HSE06 run on wurtzite GaN, complex formed by Zn replacing Ga and Mg replacing Ga, charge 0, spin 1, about Cs symmetry (remark: probably depends on the cell's size) finished: net spin on all the Ga atoms = -0.09 electrons, net spin on all the Mg atoms = 0.01 electrons, net spin on all the N atoms = 2.03 electrons, net spin on all the Zn atoms = 0.05 electrons